According to one-shot HSE06 on r2SCAN+rVV10 orbitals and geometries, a slab model of the monoclinic ZrO2 (-111) surface (P21/c, free-standing, 5 cation layers) (after adsorption of 1 NH3 per 44 Å² on each of the two surfaces) (remark: not checked against measurements) has a specific surface energy (mean of both faces, relative to the crystal and free NH3 at 0 K) of 0.70 J/m², an E_rel w.r.t. monoclinic P21/c bulk and NH3(g) at 0 K of 193.5 meV per cation and an average adsorption energy E_ads per NH3 molecule, referenced to the clean slab (negative if favourable) of -0.956 eV.

At the PBEsol on r2SCAN+rVV10 geometries level, a freestanding (111)-oriented nonpolar Pbcn HfO2 thin film with a thickness of 5 cation layers (reference cell for hkl: 4.9 × 5.7 × 5.2 Å, adsorbate loading per face: 4 H2O per 48 Å²) (remark: the same calculation in r2SCAN+rVV10 missed its lab check) shows a specific surface energy (mean of both faces, relative to the crystal and free H2O at 0 K) of -0.42 J/m² and an average adsorption energy E_ads per H2O molecule, referenced to the clean slab (negative if favourable) of -1.343 eV.